RPBE predicts that diffusion of the Mo self-interstitial along the (114)[1-10] symmetric tilt grain boundary in C11b MoSi2 (remark: not checked against measurements) has a defect segregation energy with respect to bulk MoSi2 (negative = bound) of -5.34 eV. PBEsol gives diffusion of the Si self-interstitial along the coincidence interface of tetragonal MoSi2(110) with Ru(0001) (matched at 7:19 surface cells, rotated by 4.2°, Ru strained by 1.6% and 1.3%) (remark: the same calculation in r2SCAN missed its lab check; an idealized interface; metastable, as the host can rebuild around the defect; the defect probably lies lower away from the interface) a defect segregation energy with respect to bulk MoSi2 (negative = bound) of -3.37 eV.